{"compound": "hexagonal RuCo3Re4", "space_group": "P-6m2", "method": "DFT-r2SCAN", "volumetric mass density [g cm⁻³]": 16.14, "E_compound − E_competing phases [meV per atom]": 145, "cohesive energy (E_coh) [eV atom⁻¹]": 6.22, "density of states at the Fermi energy [per eV per atom]": 0.76}
{"compound": "tetragonal BaKrF8", "space_group": "P422", "method": "DFT-HSE06", "computed electronic band gap [eV]": 2.99}
{"compound": "monoclinic W2BaLi2O8", "space_group": "C2/c", "system": "temperature: 300", "method": "DFT-HSE06", "lattice thermal conductivity along the c axis at 300 K (BTE, HSE06) [W/(m·K)]": 2.00}
{"compound": "tetragonal Ga4ZnNi", "space_group": "P4/mmm", "system": "spin-orbit: if heavy", "method": "phonons alone in r2SCAN, at 300 K", "resistivity due to phonon scattering at 300 K, calculated with the r2SCAN functional and any correction for spin-orbit interaction [μΩ·cm]": 15.16, "conduction-electron mean free path at 300 K calculated with r2SCAN plus any correction for spin-orbit interaction [nm]": 8.1}